Calculated properties

Calculations on atomic carbon occupying a subsurface interstice of the stepped Mo(321) facet (1.8 carbon atoms per nm², in the most stable of the sites lying up to 2.15 Å under the surface) with rev-vdW-DF2 yield a max. host atom displacement of 0.63 Å and a host-lattice strain energy of 1.34 eV.

With rev-vdW-DF2, we obtain for the saddle point for O migration into the Al/Sc-terminated (111) surface of Al₃Sc (adsorbed oxygen at 10.3 atoms per nm² (9 per cell), only the most loosely bound atom going subsurface, between its most favorable sites on the surface and at most 2.15 Å below it) (remark: the layer reconstructs the surface, and other reconstructions may be lower) a maximum host-atom displacement induced by all O atoms in the cell of 1.89 Å and a host-lattice strain energy per cell due to all O atoms of 3.95 eV.

Calculations on subsurface interstitial C under the Si-terminated C54-TiSi2(111) surface (axes a < b < c, 1.5 C atoms/nm², most stable site up to 2.15 Å deep) with rev-vdW-DF2 (remark: the clean surface is partly reconstructed; a host atom moved far off its site) yield a max. host atom displacement of 1.30 Å and a host-lattice strain energy of 1.81 eV.

With rev-vdW-DF2, we obtain for subsurface P_i in CoSi₂(111) (Si termination) (areal phosphorus concentration 2.0 nm⁻², lowest-energy configuration with the atom 2.58–5.16 Å below the surface) (remark: metastable, as a structure with a displaced host atom lies over 1 eV lower) a max. host atom displacement of 0.51 Å and a host-lattice strain energy of 1.44 eV.

With rev-vdW-DF2, we obtain for atomic H on the Al/Ni-terminated NiAl(110) surface (1.4 H atoms/nm², most stable site) a max. host atom displacement of 0.08 Å and a host-lattice strain energy of 0.06 eV.

Calculations on atomic hydrogen occupying a subsurface interstice of the stepped Ir(211) facet (areal hydrogen concentration 1.4 nm⁻², lowest-energy configuration with the atom 2.15–4.3 Å below the surface) with rev-vdW-DF2 yield a max. host atom displacement of 0.07 Å and a host-lattice strain energy of 0.15 eV.

With rev-vdW-DF2, we obtain for subsurface O_i in Al₃Ta(110) (Al termination) (weakest-bound of 3 O_ads per cell (4.3 nm⁻²) taken to its lowest-energy site with depth between 2.15 and 5 Å, the rest remaining O_ads) a maximum host-atom displacement induced by all O atoms in the cell of 0.21 Å and a host-lattice strain energy per cell due to all O atoms of 0.84 eV.

Calculations on interstitial F in the subsurface of Si-terminated tetragonal MoSi₂(112) (weakest-bound of 4 F_ads per cell (4.8 nm⁻²) taken to its lowest-energy site with depth between 2.15 and 4.3 Å, the rest remaining F_ads) with rev-vdW-DF2 (remark: metastable, as a structure with a displaced host atom lies lower) yield a maximum host-atom displacement induced by all F atoms in the cell of 0.98 Å and a host-lattice strain energy per cell due to all F atoms of 2.42 eV.

Calculations on atomic O on the ferromagnetic Ni(111) surface (O coverage 2.1 atoms/nm², lowest-energy site) with rev-vdW-DF2 yield a max. host atom displacement of 0.10 Å and a host-lattice strain energy of 0.11 eV.

With rev-vdW-DF2, we obtain for C at a subsurface interstitial site of Rh(110) (1.6 carbon atoms per nm², in the most stable of the sites lying up to 2.15 Å under the surface) a max. host atom displacement of 0.24 Å and a host-lattice strain energy of 0.76 eV.

With rev-vdW-DF2, we obtain for subsurface interstitial O under the W(110) surface (1.8 O atoms/nm², most stable site 2.15 to 4.3 Å deep) a max. host atom displacement of 0.36 Å and a host-lattice strain energy of 1.61 eV.

With rev-vdW-DF2, we obtain for the transition state for diffusion of O into the Si-terminated TaSi2(10-12) surface (1.0 O atoms/nm², between its most stable site up to 2.15 Å deep and that 2.15 to 4.3 Å deep) a max. host atom displacement of 0.65 Å and a host-lattice strain energy of 1.69 eV.